Computed values

| Compound | Space group | Functional | me* [m0] |
|---|---|---|---|
| Hf3ZrSe8 | P1 | r2SCAN | 0.74 |